DFT results

## Tm6Ta5C11 (space group P2/m, no. 10)
r2SCAN results
remark: 4f moments left out
magnetic moment per atom: 0.00 Bohr magnetons per atom

## Zr2TaSi (space group P42/n, no. 86)
r2SCAN results
magnetic moment per atom: 0.00 Bohr magnetons per atom

## PbTiI6 (space group P-1, no. 2)
r2SCAN+rVV10 results
magnetic moment per atom: 0.00 Bohr magnetons per atom

## SrPd3O6 (space group Cmmm)
r2SCAN results
magnetic moment per atom: 0.00 Bohr magnetons per atom

## Rb3KV4F24 (space group R-3, no. 148)
r2SCAN results
magnetic moment per atom: 0.00 Bohr magnetons per atom

## Zr21Si6C6N22 (space group P-3m1)
PBEsol results
magnetic moment per atom: 0.00 Bohr magnetons per atom

## Ra2BaLaPd4 (space group P21/m, no. 11)
r2SCAN results
magnetic moment per atom: 0.00 Bohr magnetons per atom

## TaAgAl (space group Cmme, no. 67)
r2SCAN results
magnetic moment per atom: 0.00 Bohr magnetons per atom

## ReOsB3 (space group Pnnm, no. 58)
r2SCAN results
magnetic moment per atom: 0.00 Bohr magnetons per atom

## ZrTiFeNiSb2 (space group I212121, no. 24)
r2SCAN+rVV10 results
magnetic moment per atom: 0.00 Bohr magnetons per atom

## Cd2Zn2Ta2O9 (space group P-3c1)
r2SCAN results
magnetic moment per atom: 0.00 Bohr magnetons per atom

## CaYGaGeO6 (space group Pc, no. 7)
r2SCAN+rVV10 results
magnetic moment per atom: 0.00 Bohr magnetons per atom